With PBEsol+DMFT, we obtain for ordered Hf0.75Ti0.25C (space group No. 64) a calculated band gap of 0.00 eV.
Calculations on RbNaSe (space group P4/nmm) with DFT (PBEsol) yield a hole mass (harmonic mean over directions) of 1.115 m_e, a shear modulus (Hill average) of 11.29 GPa, a Young's modulus (Hill average) of 28.77 GPa, an elastic constant C11 of 39.46 GPa and an elastic constant C12 of 7.25 GPa.
With DFT (r2SCAN), we obtain for a (100) slab of Sc4FeCo3 (space group No. 139) (4.3 Å film) a mean distance to the nearest neighbour of 2.509 Å, a distance between the film's outermost nuclei of 2.761 Å and a shortest distance between two atoms of 2.443 Å.
With DFT (r2SCAN), we obtain for a (100) slab of KGdTe4 (space group No. 125) (13.5 Å film) a net moment of 1.17 μB/atom.
With hybrid DFT (HSE06), we obtain for a neutral Sb interstitial in In3As2Sb (space group P-3m1) (24-atom cell, from the pure elements) (remark: doubtful: it includes the strain energy of another functional's geometry) a defect formation energy of 1.63 eV.
Experiment gives bulk SnS2 (CdI2 type, P-3m1) a smallest direct gap of 2.88 eV (single crystal, forbidden direct transitions, optical absorption). Calculations on a 2D slab of 2H-SnS2 (space group No. 164) (1 layer) with HSE06@PBE yield a calculated smallest direct gap of 2.718 eV.
Calculations on a neutral Ta-on-Li antisite in LiTaIrAl (space group F-43m) (32-atom cell) with DFT (LDA) (remark: doubtful) yield a net spin moment of the cell of 0.027 μB.
Calculations on a 2D slab of BiSb2GaTe6 (space group No. 8) (2 layers) with r2SCAN+D3(BJ)-ATM (remark: doubtful) yield an ionization energy of 4.97 eV.
Calculations on Pd11SiIn4 (space group Immm) (middle pair) with r2SCAN+SOC yield a density of states within about 0.4 eV of the Fermi level of 0.354 states/eV per atom.
With DFT (PBEsol), we obtain for neutral Ni on the Zn site in Ti2Ni9Zn (space group No. 123) (48-atom cell) a mean outward shift of the defect site's first shell of neighbours of -0.028 Å and a largest shift of a host atom of 0.044 Å.
Calculations on Co substituting for Ga in CaGaAlS4 (space group C2/c) (1 in 6) with DFT (r2SCAN) yield a substitution energy of 1.78 eV.
Calculations on Al substituting for Sc in rock-salt ScSe (space group Fm-3m) (1 in 16) with DFT (PBEsol) (remark: doubtful) yield a substitution energy of 2.34 eV.